1. bare cubic TaN(100), distorted, reaction HfCp2Cl2 → C10H9Cl2Hf* + H* (by C-H scission, with the H going to the surface's N; HfCp2Cl2 = dichlorobis(cyclopentadienyl)hafnium), 1.54 nm² cell: r2SCAN+rVV10 (remark: this method missed its lab check on barriers; a structure isn't fully relaxed; the ideal slab's distortion is peculiar to this cell) transition-state energy relative to the separated reactants -2.00 eV
2. amorphous SiO2 surface with an OH density of 4.1 nm⁻², reaction [C2H3O2]* + Ru(cymene)(chd) → [C2H3O2]Ru(cymene)* + chd (Ru(cymene)(chd) = (1,3-cyclohexadiene)(p-cymene)ruthenium) at a full inhibitor layer of acetic acid (bound by AcOH + OH* → C2H3O2* + H2O; 3.4 per nm²), 1.45 nm² cell, gas at 10 Pa: transition-state theory on r2SCAN+rVV10 (remark: not checked against measurements; from a constrained structure, not a true saddle; one patch of a glass that a learned potential made; the products lie above the transition state; the slab has a lower form; with estimated vibrations) log10 of the net rate per site in s⁻¹ at 150 °C, ignoring competing reactions -31.7, log10 of the net rate per site in s⁻¹ at 250 °C, ignoring competing reactions -25.4, log10 of the net rate per site in s⁻¹ at 350 °C, ignoring competing reactions -21.3
3. clean (010) surface of orthorhombic NiSi (Pnma, b < a and b < c), reaction C5H14NSi* → CH2* + C4H12NSi* at a full inhibitor layer of (dimethylamino)trimethylsilane (bound by SiMe3(NMe2) → SiC5H14N* + ½ H2; 0.9 per nm²), 1.13 nm² cell: transition-state theory on r2SCAN+rVV10 (remark: this method missed its lab check on layers' densities and losses; the products may lie far above their lowest places; the slab has a lower form; with estimated vibrations) log10 of the rate constant of the reverse reaction in s⁻¹ at 250 °C 3.9
4. Mo(110)-(2×1)-O (0.5 ML, threefold hollow sites), reaction MoO2Cl2 → MoO2Cl* + Cl* at a full inhibitor layer of (dimethylamino)trimethylsilane (bound by SiMe3(NMe2) → SiC3H9* + C2H6N*; 1.1 per nm²), less one molecule per cell,, 1.82 nm² cell, gas at 10 Pa: transition-state theory on r2SCAN+rVV10 (remark: not checked against measurements; an unconfirmed saddle; with estimated vibrations) Arrhenius activation energy for reaction from the adsorbed state (400 °C) 0.37 eV, log10 of the prefactor of the reaction from the adsorbed state in s⁻¹ at 400 °C 13.2, log10 of the forward rate constant from the adsorbed state (s⁻¹) at 400 °C 10.4, log10 of the rate constant of the reverse reaction in s⁻¹ at 400 °C 11.8, lg(r_f / s⁻¹) per site, reverse reaction excluded, T = 400 °C 4.2
5. bare Co(0001), reaction [C2H5O]* + MoCl5 → Cl* + [C2H5O]MoCl4* at a full inhibitor layer of ethanol (bound by EtOH → C2H5O* + ½ H2; 5.4 per nm²), less one molecule per cell,, 1.47 nm² cell, gas at 10 Pa: transition-state theory on r2SCAN+rVV10 (remark: not checked against measurements; from a constrained structure, not a true saddle; the reference layer relaxed to a lower form; with estimated vibrations) Arrhenius activation energy for reaction from the adsorbed state (400 °C) 1.31 eV, log10 of the prefactor of the reaction from the adsorbed state in s⁻¹ at 400 °C 13.2, log10 of the forward rate constant from the adsorbed state (s⁻¹) at 400 °C 3.4, log10 of the rate constant of the reverse reaction in s⁻¹ at 400 °C 1.6, lg(r_f / s⁻¹) per site, reverse reaction excluded, T = 400 °C 3.3
6. amorphous HfO2 with 6.7 OH per nm², reaction [C4H9S]* + HfCpCl3 → Cl* + [C4H9S]Hf(C5H5)Cl2 (HfCpCl3 = trichloro(cyclopentadienyl)hafnium) at a full inhibitor layer of butanethiol (bound by BuSH + OH* → C4H9S* + H2O; 3.3 per nm²), 1.19 nm² cell, gas at 10 Pa: transition-state theory on HSE06-D3(BJ)//r2SCAN+rVV10 (remark: not checked against measurements; from a constrained structure, not a true saddle; in the adsorbed product the ligand only bridges to the surface; one patch of a glass that a learned potential made; the constraint may raise the top; the products lie above the transition state; with estimated vibrations) log10 of the net rate per site in s⁻¹ at 150 °C, ignoring competing reactions -1.6, log10 of the net rate per site in s⁻¹ at 250 °C, ignoring competing reactions 0.9, log10 of the net rate per site in s⁻¹ at 350 °C, ignoring competing reactions 0.7
7. Cu(100) (clean surface), reaction Ru(EtCp)2 → C14H17Ru* + H* (by C-H scission; Ru(EtCp)2 = bis(ethylcyclopentadienyl)ruthenium), 1.01 nm² cell: RPBE//r2SCAN+rVV10 (remark: r2SCAN+rVV10 missed its lab check on barriers; crowded by its periodic images) E_TS − E_IS, with the adsorbed state as initial state (IS) 1.61 eV
8. Pt(111) (clean surface), H2O adsorbed on a full inhibitor layer of 3-hexyne (bound by hexyne → C6H9* + ½ H2; 3.0 per nm²), 1.67 nm² cell: r2SCAN+rVV10 (remark: this method missed its lab check on layers' densities and losses) molecular adsorption energy, E(surface + molecule) − E(surface) − E(molecule) -0.30 eV
9. amorphous Si3N4 with 4.3 NH2 and 4.3 NH per nm², carrying the product of N-H* + MoO2(acac)2 → N-MoO2(acac)* + Hacac, reaction MoO2(acac)* + H2 → MoHO2* + Hacac, 2.33 nm² cell, gas at 10 Pa: transition-state theory on rev-vdW-DF2//r2SCAN+rVV10 (remark: not checked against measurements; its edge-sharing tetrahedra may be unusually reactive; one patch of a glass that a learned potential made; the precursor's own reaction is doubtful; the reference surface relaxed to a lower form; the slab has a lower form) Arrhenius activation energy for reaction from the adsorbed state (250 °C) 1.32 eV, log10 of the forward rate constant from the adsorbed state (s⁻¹) at 250 °C -2.5, log10 of the rate constant of the reverse reaction in s⁻¹ at 250 °C 10.7, decadic logarithm of the reaction probability per incident molecule at 250 °C -15.2
10. clean C54-TiSi2(001), reaction Si(nPr)(OMe)3 → C6H15O3Si* + H* (by C-H scission; Si(nPr)(OMe)3 = trimethoxy(propyl)silane), 1.57 nm² cell, gas at 10 Pa: transition-state theory on optB88-vdW//r2SCAN+rVV10 (remark: r2SCAN+rVV10 missed its lab check on sticking probabilities; a lower, reacted state exists; includes a rearrangement of the surface; the slab has a lower form) Arrhenius activation energy for reaction from the adsorbed state (250 °C) 1.04 eV, log10 of the forward rate constant from the adsorbed state (s⁻¹) at 250 °C 3.2
11. clean TiN (100) facet, reaction [C4H7O2]* + MoO2Cl2 → Cl* + [C4H7O2]MoO2Cl* at a full inhibitor layer of butanoic acid (bound by nPrCOOH → C4H7O2* + ½ H2; 5.6 per nm²), 1.78 nm² cell: rev-vdW-DF2//r2SCAN+rVV10 (remark: not checked against measurements; from a constrained structure, not a true saddle; the constraint may raise the top) transition-state energy relative to the separated reactants 1.40 eV
12. W(110) (clean surface), tetrakis(dimethylamido)hafnium adsorbed on a full inhibitor layer of benzoic acid (bound by PhCOOH → C7H5O2* + ½ H2; 2.0 per nm²), 1.48 nm² cell, gas at 10 Pa: transition-state theory on optB88-vdW//r2SCAN+rVV10 (remark: not checked against measurements; with estimated vibrations) log10 of the equilibrium fractional coverage by the intact molecule at 250 °C, ignoring reactions -5.9
13. hydroxylated rutile SnO2(110) surface, terminal OH density 4.7 nm⁻² and bridging OH density 4.7 nm⁻², tetrakis(dimethylamido)hafnium adsorbed, 1.29 nm² cell: r2SCAN+rVV10 (remark: a lower, reacted state exists; an electron probably moves on adsorption; sensitive to the slab's thickness) dipole moment change per cell upon adsorption (positive end outward = positive) 1.23 e Å, zero-point energy correction to the adsorption energy 0.06 eV, adsorption entropy ΔS_ads at 250 °C and 1 bar, harmonic approximation -248 J/(mol K)
14. amorphous WO3 with 4.1 OH per nm² (a model of tungsten's native oxide), reaction MoCl5 → MoCl4* + Cl* at a full inhibitor layer of 3-hexyne (bound by hexyne + H* → C6H11*; 2.7 per nm²), less one molecule per cell,, 1.46 nm² cell, gas at 10 Pa: transition-state theory on r2SCAN+rVV10 (remark: not checked against measurements; one patch of a glass that a learned potential made; with estimated vibrations) log10 of the prefactor of the reaction from the adsorbed state in s⁻¹ at 400 °C 13.2, log10 of the forward rate constant from the adsorbed state (s⁻¹) at 400 °C 6.4
15. model ruthenium native oxide, disordered RuO2 on Ru(0001), OH density 3.8 per nm², (cyclopentadienyl)trimethoxohafnium adsorbed, 1.57 nm² cell: transition-state theory on r2SCAN+rVV10 (remark: not checked against measurements; includes a change of the surface's moments; includes a rearrangement of the surface; one patch of a glass that a learned potential made) Arrhenius E_des for intact molecular desorption at 250 °C 2.53 eV, log10 of the frequency factor for molecular desorption in s⁻¹ at 250 °C 23.1, log10(k_des/s⁻¹) for molecular desorption at 150 °C -7.1, log10(k_des/s⁻¹) for molecular desorption at 250 °C -1.3, log10(k_des/s⁻¹) for molecular desorption at 350 °C 2.6, log10(k_des/s⁻¹) for molecular desorption at 450 °C 5.4
16. clean NiAl (110) facet, reaction MoF6 → MoF5* + F*, 0.92 nm² cell, gas at 10 Pa: transition-state theory on rev-vdW-DF2//r2SCAN+rVV10 (remark: this method missed its lab check on sticking probabilities; a higher saddle may lie on the way; a lower path may exist; other bonds change too; the adsorbed molecule has a nearly broken bond) log10 of the net rate per site in s⁻¹ at 150 °C, ignoring competing reactions 4.2, log10 of the net rate per site in s⁻¹ at 250 °C, ignoring competing reactions 4.0, log10 of the net rate per site in s⁻¹ at 350 °C, ignoring competing reactions 3.8, log10 of the net rate per site in s⁻¹ at 450 °C, ignoring competing reactions 3.4
17. Si(100)-(2×1), with one H on each dimer atom, reaction Si-H* + Hf(OiPr)4 → Si-Hf(OiPr)3* + iPrOH (Hf(OiPr)4 = tetraisopropoxohafnium), 2.36 nm² cell, gas at 10 Pa: transition-state theory on r2SCAN+rVV10 (remark: this method missed its lab check on sticking probabilities; with estimated vibrations) log10 of the prefactor of the reaction from the adsorbed state in s⁻¹ at 250 °C 12.9, log10 of the forward rate constant from the adsorbed state (s⁻¹) at 250 °C 2.3
18. Al2O3 (amorphous, 7.2 surface F per nm²), reaction [C6H7N]* + MoCl5 → [C6H7N]·MoCl5 at a full inhibitor layer of aniline (bound by aniline → aniline*; 0.9 per nm²), 1.11 nm² cell, gas at 10 Pa: transition-state theory on rev-vdW-DF2//r2SCAN+rVV10 (remark: not checked against measurements; one patch of a glass that a learned potential made; the slab has a lower form; with estimated vibrations) log10 of the forward rate constant from the adsorbed state (s⁻¹) at 400 °C 4.4
19. bare Ir(111), tricarbonyl(trimethylenemethane)ruthenium adsorbed on a full inhibitor layer of (dimethylamino)trimethylsilane (bound by SiMe3(NMe2) → SiC5H14N* + ½ H2; 1.9 per nm²), 1.59 nm² cell: optB88-vdW//r2SCAN+rVV10 (remark: not checked against measurements; it binds more strongly between the inhibitors) molecular adsorption energy, E(surface + molecule) − E(surface) − E(molecule) -0.77 eV
20. hydroxylated monoclinic ZrO2(-111), with 4.5 bridging OH per nm², carrying the product of O-H* + Ru(dmpd)2 → O-Ru(dmpd)* + Hdmpd, reaction Ru(dmpd)* + H2 → RuH(dmpd)* + H* (with that H on an atom that held the fragment), 1.33 nm² cell: optB88-vdW//r2SCAN+rVV10 (remark: not checked against measurements; includes a rearrangement of the surface; the precursor's own reaction is doubtful) E_TS − E_IS, with the adsorbed state as initial state (IS) 0.76 eV
21. Ru(10-10) (clean surface), reaction MoOCl4 → MoOCl3* + Cl*, 0.92 nm² cell: optB88-vdW//r2SCAN+rVV10 (remark: r2SCAN+rVV10 missed its lab check on barriers; a bond of the adsorbed molecule is much longer than in the gas; its electronic state is in doubt; other bonds change too; r2SCAN+rVV10's magnetism here may be an artefact) E_TS − E_IS, with the adsorbed state as initial state (IS) 0.14 eV
22. wurtzite CoO(0001) with 5.7 bridging OH per nm² (a model of cobalt's native oxide), reaction O-H* + Ru(tmm)(CO)3 → O-Ru(CO)3(tmm·H)* (Ru(tmm)(CO)3 = tricarbonyl(trimethylenemethane)ruthenium) at a full inhibitor layer of butanethiol (bound by BuSH + OH* → C4H9S* + H2O; 5.7 per nm²), less one molecule per cell,, 1.40 nm² cell: optB88-vdW//r2SCAN+rVV10 (remark: not checked against measurements; other bonds change too; this method nearly closes the oxide's gap) ΔE_rxn (separated reactants → adsorbed products) 1.02 eV
23. model native oxide of Mo: a-MoO3, 4.1 OH nm⁻², H2 adsorbed on a full inhibitor layer of butylphosphonic acid (bound by BuPO3H2 + OH* → PC4H10O3* + H2O; 3.4 per nm²), 1.46 nm² cell, gas at 10 Pa: transition-state theory on rev-vdW-DF2//r2SCAN+rVV10 (remark: r2SCAN+rVV10 missed its lab check on layers' densities and losses; one patch of a glass that a learned potential made; the reference surface relaxed to a lower form) log10 of the equilibrium fractional coverage by the intact molecule at 250 °C, ignoring reactions -7.6